Calculated properties

TiNbRe2 (space group Fm-3m, no. 225) / r2SCAN / B_0: 262 GPa
Sc2Mg2Zn (space group I4/mmm) / r2SCAN+rVV10 / B_0: 57 GPa
Ca9Sn3O2 (space group P-3m1) / r2SCAN / B_0: 49 GPa
Mg2ZnO3 (space group Cmc21) / r2SCAN / B_0: 132 GPa